DFT results

monoclinic Ag2MgS3SiTe [Cm] by r2SCAN+D4 → hole effective mass (harmonic mean over directions) 0.821 m_0